Computed values

## amorphous Si2N2O functionalized with NH2 at 1.7/nm², OH at 3.4/nm² and NH at 3.4/nm², reaction O-[C3H9Si]* + MoCl5 → O-MoCl4* + [C3H9Si]Cl at a full inhibitor layer of (dimethylamino)trimethylsilane (bound by SiMe3(NMe2) + H* → SiC3H9* + C2H7N; 2.5 per nm²), 10 Pa gas pressure, 1.18 nm² cell
transition-state theory on optB88-vdW//r2SCAN+rVV10 results
remark: not checked against measurements; from a constrained structure, not a true saddle; its edge-sharing tetrahedra may be unusually reactive; one patch of a glass that a learned potential made; the slab has a lower form; with estimated vibrations
log10 of the net rate per site in s⁻¹ at 250 °C, for this reaction in the absence of competing ones: -15.9
log10 of the net rate per site in s⁻¹ at 400 °C, for this reaction in the absence of competing ones: -13.1
log10 of the net rate per site in s⁻¹ at 550 °C, for this reaction in the absence of competing ones: -11.2

## monoclinic ZrO2(001) on amorphous SiO2, O atom (bonded to 4 Zr at 2.15 to 2.36 Å; 5.4 Å into the monoclinic ZrO2 from the interface) in a stack
HSE06 hybrid DFT results
remark: one small model of the interface
q_IAO(O) in the ground state: -0.84 e

## melt-quenched amorphous InGaZnO4 (quench rate 270 K/ps), Zn atom (bonded to 4 O at 1.93 to 2.18 Å), quenched sample no. 4, free of defects
r2SCAN with semicore states results
remark: such values missed their lab check; a learned potential made the glass
⁶⁷Zn quadrupole coupling C_Q (eQV_zz/h): 26.7 MHz

## ZrO2:La,Y (P21/c monoclinic), La on 3.12% and Y on 3.12% of cation sites, compensating vacancies on 1.56% of O sites, unstressed, disorder represented by a single Zr30LaYO63 quasirandom cell
DFT (PBEsol) results
direction-averaged clamped-strain static permittivity: 21.0
lowest principal static dielectric constant at constant strain: 17.6
intermediate principal static dielectric constant (strain-clamped): 22.0
ε_max^S (static, largest principal value): 23.4